DFT results

La2O12W3 (#15), (010) surface, terminated by 4 O, with 2 O beneath, from the bulk band edges
functional: r2SCAN
VBM depth below vacuum: 7.79 eV

Ca2InO6Rh (#14), (001) surface, O-terminated, with Ca2O beneath, from the bulk band edges
functional: r2SCAN
VBM depth below vacuum: 4.07 eV

Ag2InAlSe4 (I-4), (101) surface, ending in Se over In, from the bulk band edges
functional: r2SCAN+rVV10
VBM depth below vacuum: 5.87 eV

Ba2Y3Si2O8F5 (Pba2), (100) surface, ending in F over O, from the bulk band edges
functional: HSE06
VBM depth below vacuum: 7.55 eV